When a free-standing (-111) slab of monoclinic (P21/c) HfO$_{2}$ with 6 cation layers (2 Hf of the second cation layer replaced by La, with 1 O vacancy, per 44 Å² cell, no adsorbates) is calculated with one-shot HSE06 on r2SCAN+rVV10 orbitals and geometries (remark: the same calculation in r2SCAN+rVV10 missed its lab check; includes a move of the O vacancy to the surface), the segregation energy from the film's middle (negative if favorable) is -0.332 eV per La.
We ran r2SCAN+rVV10 on a Pca2_1 ZrO$_{2}$ (001) slab in vacuum (6 cation layers) (polar axis c, 1×2 cell, 2 OH⁻ on the positive face and 2 H⁺ on the negative face, doped with 1 La for Zr plus 1 interstitial H per 53 Å² cell, dopants in the outermost cation layer at the negative face) (remark: this method missed its lab check; includes a rearrangement of a face with the dopants in the middle) and found that its segregation energy from the film's middle (negative if favorable) is -1.946 eV per La.